Computed values

Formula	Space group	System	Method	Remark	Formation enthalpy [eV atom⁻¹]
TbCo4P12	Im-3	-	DFT (PBE)	-	-0.6
SrC$_2$N$_2$S$_2$	C2/c	-	DFT (PBE)	doubtful: it includes the strain energy of another functional's geometry	-0.5
Ta$_2$AsP	P-6m2	P-6m2 ordered phase, 62% dissimilar pairs	DFT (PBE)	-	-0.7
RbTiOSe	Pmm2	-	DFT (PBE)	-	-1.5